1. gaseous Te(NHMe)2, name: bis(methylamido)tellurium: G0W0@ωB97X-D3(BJ)//ωB97X-D3(BJ) (remark: not checked against measurements) electron binding energy of occupied level 14, numbered downward from the highest with degenerate levels taken together 27.1 eV
2. gaseous Te(iPr)Cl, name: chloro(isopropyl)tellurium: G0W0@ωB97X-D3(BJ)//ωB97X-D3(BJ) (remark: not checked against measurements) electron binding energy of occupied level 14, numbered downward from the highest with degenerate levels taken together 25.4 eV
3. gaseous Sb(NMe2)3, name: tris(dimethylamido)antimony: G0W0@ωB97X-D3(BJ)//ωB97X-D3(BJ) (remark: not checked against measurements) electron binding energy of occupied level 14, numbered downward from the highest with degenerate levels taken together 15.6 eV, electron binding energy of occupied level 15, numbered downward from the highest with degenerate levels taken together 15.7 eV, electron binding energy of occupied level 16, numbered downward from the highest with degenerate levels taken together 17.5 eV, electron binding energy of occupied level 17, numbered downward from the highest with degenerate levels taken together 19.8 eV, electron binding energy of occupied level 18, numbered downward from the highest with degenerate levels taken together 20.7 eV, electron binding energy of occupied level 19, numbered downward from the highest with degenerate levels taken together 22.6 eV